rev-vdW-DF2 run on CHC* on I-precovered Rh(111), 4.0 I nm⁻², 1.01 nm² surface supercell finished: nearest-neighbour C_ads–Rh_surf distance = 1.94 Å, internal C-C bond length of the adsorbate = 1.39 Å, length of the C–H bond in the adsorbed state = 1.09 Å